Calculated properties

We ran DFT (r2SCAN) on a (010)-oriented monoclinic Ag$_{2}$AlTe$_{3}$ surface (space group Cc) (d$_{slab}$ = 13.3 Å) and found that its ⟨d$_{NN}$⟩ is 2.639 Å, its film thickness t from the outermost nuclear positions is 11.90 Å and its shortest interatomic distance d$_{min}$ is 2.542 Å.
We ran SevenNet-0 (machine-learned potential) on orthorhombic MgNi$_{5}$P$_{2}$ (space group Immm) and found that its bulk modulus B$_{0}$ is 157 GPa.
We ran DFT (PBEsol) on a neutral In interstitial in In5NP4 (space group Cm) (30-atom cell, from the pure elements) (remark: doubtful: a reported test of magnetic order or of stability may not show what is said of it) and found that its defect formation enthalpy ΔH$_{f}$ is 0.57 eV.
We ran EAM (force field) on tetragonal MgPt$_{8}$ (space group I4/mmm) (remark: without LO-TO splitting) and found that its highest Γ-point phonon frequency is 373 cm-1.
We ran hybrid DFT (HSE06) on a (010)-oriented orthorhombic WPt$_{2}$Ge$_{3}$ surface (space group Pmc2$_{1}$) (d$_{slab}$ = 9.3 Å) and found that its computed bandgap energy is 0.00 eV.
When a (110)-oriented tetragonal Y$_{5}$ScCu$_{4}$ surface (space group P4/mmm) (d$_{slab}$ = 7.3 Å) is calculated with DFT (PBEsol), the work function is 3.16 eV.
When a (11$\bar{2}$0)-oriented rhombohedral Mg$_{2}$HgZn$_{2}$Se$_{5}$ surface (space group R3m) (d$_{slab}$ = 8.3 Å) is calculated with HSE03, the computed E$_{g}$^dir is 2.354 eV.
When a neutral scandium vacancy in cubic YScAgIn (space group F$\bar{4}$3m) (32 atoms per supercell, pure elements as reference) is calculated with hybrid DFT (HSE06) (remark: doubtful: it includes the strain energy of another functional's geometry), the defect formation enthalpy ΔH$_{f}$ is 1.95 eV.
We ran DFT (r2SCAN) on silver incorporated on the magnesium sublattice in tetragonal MgZr$_{3}$Ti$_{2}$ (space group P4/mmm) (1/4 substitution) and found that its substitution energy is 0.01 eV.
We ran HISS on the (100) surface of Mn2Ga5 (space group P4/mbm) (8.7 Å film) (remark: doubtful: it includes the strain energy of another functional's geometry) and found that its surface energy σ is 0.78 J/m².
When HgZn2Te3 (space group I-4m2) is calculated with Stillinger-Weber (force field) (remark: without LO-TO splitting), the highest Γ-point phonon frequency is 270 cm-1.
We ran r2SCAN+D3(BJ) on a neutral Sr vacancy in SrCa2TeO6 (space group R-3) (40-atom cell) and found that its computed largest spacing between adjacent energy levels near the Fermi level is 3.947 eV and its computed highest occupied to lowest unoccupied eigenvalue gap is 0.025 eV.
We ran hybrid DFT (HSE06) on sulfur incorporated on the tellurium sublattice in a sheet of Zr$_{3}$Se$_{4}$Te$_{2}$ (with 25% sulfur) and found that its CBM depth below vacuum is 4.92 eV.
When orthorhombic RuBC (space group Amm2) is calculated with DFT (LDA) (remark: doubtful: the cell and its end members may not have kept one structure), the formation energy referenced to the Pmmn phases of RuB$_{2}$ and RuC$_{2}$ is 84.46 meV atom⁻¹.
When a neutral Mo vacancy in TaMo2CN2 (space group P-6m2) (24-atom cell) is calculated with DFT (r2SCAN), the mean radial displacement of the defect's first coordination shell (positive outward) is 0.055 Å and the largest displacement magnitude among host-lattice atoms is 0.124 Å.
When cadmium incorporated on the indium sublattice (next to 3 As and 1 Sb) in trigonal In$_{2}$Al$_{6}$AsSb$_{7}$ (space group P3m1) (1/6 substitution) is calculated with DFT (LDA) (remark: doubtful: it includes the strain energy of another functional's geometry), the substitution energy is 0.58 eV.
We ran r2SCAN+SOC on the (010) surface of Sr2AgAl (space group P21/m) (11.6 Å film) and found that its work function is 2.73 eV.
When LuPtP (space group P-6m2) is calculated with DFT (PBEsol), the DOS near E$_{F}$ (about ±0.2 eV) is 0.363 states/eV per atom and the average v$_{F}$ is 5.995 10⁵ m/s.
We ran AM05 on palladium incorporated on the cobalt sublattice in tetragonal CoSi$_{4}$ (space group I4/mmm) (1/5 substitution) (remark: doubtful: it includes the strain energy of another functional's geometry) and found that its substitution energy is 1.62 eV.
We ran PBEsol+DMFT on tetragonal TiNi$_{6}$Ge (space group P4/mmm) and found that its largest persistent d-electron local moment in the paramagnet is 0.056 μ_B and its maximum instantaneous local moment of a d shell is 1.600 μ_B.
We ran r2SCAN-L on Pb substituting for In in Ti4AuInC2 (space group P-6m2) (1 in 4) (remark: doubtful: it includes the strain energy of another functional's geometry) and found that its substitution energy is 0.36 eV.
When a neutral silicon vacancy (11-fold site) in trigonal Fe$_{2}$Si$_{3}$ (space group P$\bar{3}$m1) (supercell of 30 atoms) is calculated with DFT (PBEsol), the DOS near E$_{F}$ (about ±0.4 eV) is 0.730 states/eV per atom.
When a neutral tantalum vacancy (site 2 of 2) in monoclinic Zr$_{3}$Ta$_{2}$Ti$_{3}$Si$_{8}$ (space group Pm) (supercell of 32 atoms) is calculated with HSE12s, the DOS near E$_{F}$ (about ±0.4 eV) is 0.327 states/eV per atom.
We ran DFT (PBEsol) on tetragonal RuCo$_{6}$Zn (space group P4/mmm) and found that its lattice parameter along the a axis is 3.527 Å, its unit-cell parameter c is 6.983 Å, its mass density is 9.941 g/cm³, its ⟨d$_{NN}$⟩ is 2.474 Å and its mean nearest-neighbour (NN) distance of cobalt for a coordination number of 12 is 2.486 Å.
When the (110) surface of PdNi2Al3 (space group P4/mmm) (8.2 Å film) is calculated with r2SCAN+rVV10, the work function is 4.85 eV.
We ran hybrid DFT (HSE06) on gold incorporated on the molybdenum sublattice in A15 Mo$_{3}$Ir (1/24 substitution) and found that its DOS near E$_{F}$ (about ±0.4 eV) is 0.704 states/eV per atom.
We ran DFT (r2SCAN) on monoclinic ScGa$_{2}$AlO$_{6}$ (space group C2/c) and found that its heat of formation is -2.80 eV atom⁻¹.
When orthorhombic In$_{8}$Ge$_{2}$Sb$_{4}$SeS (space group Amm2) is calculated with DFT (r2SCAN), the heat of formation is -0.27 eV atom⁻¹.
When a neutral germanium vacancy (next to 1 Ge, 1 Si and 2 Sn) in monoclinic ordered Sn$_{0.3}$Ge$_{0.3}$Si$_{0.4}$ (space group Cm) (supercell of 30 atoms) is calculated with DFT (PBEsol), the DOS near E$_{F}$ (about ±0.4 eV) is 0.233 states/eV per atom.
When the (110) surface of VIr8 (space group I4/mmm) (11.4 Å film) is calculated with DFT (r2SCAN), the ⟨d$_{NN}$⟩ is 2.621 Å, the film thickness t from the outermost nuclear positions is 9.355 Å and the shortest interatomic distance d$_{min}$ is 2.584 Å.
When a neutral calcium-on-aluminum antisite (site 3 of 3) in tetragonal Ca$_{2}$PtPd$_{3}$Al$_{4}$ (space group P$\bar{4}$m2) (40 atoms per supercell, pure elements as reference) is calculated with hybrid DFT (HSE06) (remark: doubtful: it includes the strain energy of another functional's geometry), the defect formation enthalpy ΔH$_{f}$ is 1.50 eV.
We ran WC on niobium incorporated on the indium sublattice (site 1 of 2) in monoclinic InVO$_{4}$ (space group C2/m) (with 25% niobium) (remark: doubtful) and found that its computed largest spacing between adjacent energy levels near the Fermi level is 2.427 eV.